Simulation summary

[LAK on r²SCAN geometries] low-density a-InGaZnO4 (ρ = 5.53 g/cm³), Ga atom (bonded to 4 O; 2.95 Å from the defect) at an O vacancy (charge 0; the missing O was bonded to 1 Ga and 2 Zn; nearest metals Ga at 1.4 Å, Zn at 1.8 Å, Ga at 2.9 Å, Zn at 3.1 Å and Ga at 3.8 Å) (remark: such values missed their lab check; a learned potential made the glass; the sign means little, as η is near 1): gallium-71 quadrupolar coupling C_Q = 6.8 MHz